Simulation summary

- unpassivated clean Al<sub>0.5</sub>Ga<sub>0.5</sub>As(110) surface, reaction AsH3(g) → AsH2* + H* (dissociative adsorption; AsH2 goes to the Ga atom and H to the As atom) at two bonded surface atoms (bare Ga and bare As), 1.36 nm² cell: transition-state theory on ωB97M-V//r2SCAN+rVV10 (remark: r2SCAN+rVV10 missed its lab check on barriers; one random arrangement of the alloy) log10 of the rate of crossing the barrier in s⁻¹ (from the gas at 1 Torr, per free site, 400 °C) -4.0, log10 of the rate of crossing the barrier in s⁻¹ (from the gas at 1 Torr, per free site, 550 °C) -2.8, log10 of the rate of crossing the barrier in s⁻¹ (from the gas at 1 Torr, per free site, 700 °C) -1.8, log10 of the rate constant of crossing the barrier in s⁻¹ (from the adsorbed state, 400 °C) 1.6, log10 of the rate constant of crossing the barrier in s⁻¹ (from the adsorbed state, 550 °C) 3.6, log10 of the rate constant of crossing the barrier in s⁻¹ (from the adsorbed state, 700 °C) 5.0
- chlorine-passivated (2×1) reconstruction of the silicon (001) surface, outside the reaction site, reaction SiH2(g) → SiH2* (addition to dangling bonds; the Si atom bridges the two sites) at the two atoms of one dimer (bare Ge and bare Ge), 2.36 nm² cell: RPBE//r2SCAN+rVV10 (remark: not checked against measurements; a structure isn't fully relaxed) reaction energy (from the separated reactants to the product) -2.60 eV
- the gas-phase dissociation Ni(CO)2(CNMe) → Ni(CO)2 + CNMe, CNMe: methyl isocyanide: ωB97M-V//ωB97X-D3(BJ) (remark: not checked against measurements) bond dissociation energy at 0 K 1.43 eV
- F-terminated amorphous Al<sub>2</sub>O<sub>3</sub> (7.2 F nm⁻²), N atom (bonded to 2 C and Si, and to Al of the surface) of intact adsorbed SiMe3(NMe2), coverage 0.90 per nm²: r2SCAN+rVV10 (remark: one small patch, and a learned potential made the glass; the surface is metastable, as it has a lower form; a bond of the surface opens) shortest bond length N-C 1.50 Å, longest bond length N-C 1.51 Å, bond length N-Si 1.85 Å, bond length N-Al (to the surface) 2.02 Å, height above the adsorbate-free surface's top heavy atom 0.5 Å
- tungsten silicide [I4/mmm, tetragonal], unsupported Ø 0.77 nm nanowire with [001] axial orientation, made, 27 atoms per repeat, as W9Si18: PBEsol on rescaled r2SCAN geometries (remark: this method missed its lab check on elements' work functions; run without spin, though it may be magnetic) work function 4.64 eV
- Zn-W co-doped wurtzite AlN with 25% Zn and 8.33% W on the cation sites, stress-free, one quasi-random Al32Zn12W4N48 cell, uniform polarization reversal through the layered hexagonal structure: HSE06 on r2SCAN+rVV10 geometries (remark: not checked against measurements; a structure wasn't relaxed in its final electronic state; an electronic state is unsure; a structure has almost no gap, so the k-mesh may be too coarse) switching barrier 216.9 meV per formula unit
- near-interface oxygen vacancy in a-Al<sub>2</sub>O<sub>3</sub>/a-InGa<sub>3</sub>Zn<sub>2</sub>O<sub>8</sub>, 0.8 Å into the amorphous InGa3Zn2O8 from interface 2: HISS (remark: one site in one model; one charge is only metastable; the glass itself may hold the carrier; a lower structure may be missing; the same calculation in HSE06 missed its lab check) transition level above valence band of amorphous InGa3Zn2O8 (+2/0) 4.48 eV
- Co(0001) (clean surface), reaction Ru(EtCp)2 → C14H17Ru* + H* (by C-H scission; Ru(EtCp)2 = bis(ethylcyclopentadienyl)ruthenium) at a full inhibitor layer of 3-hexyne (bound by hexyne → C6H9* + ½ H2; 3.4 per nm²), 1.47 nm² cell, gas at 10 Pa: transition-state theory on optB88-vdW//r2SCAN+rVV10 (remark: not checked against measurements; a higher saddle may lie on the way; an unconfirmed saddle; with estimated vibrations) Arrhenius activation energy of the reaction from the adsorbed state (250 °C) 2.01 eV, log10 of the rate constant of the reaction from the adsorbed state in s⁻¹ (250 °C) -6.3, log10 of the reverse rate constant in s⁻¹ (250 °C) 9.7, log10 of the reaction probability per collision (250 °C) -16.9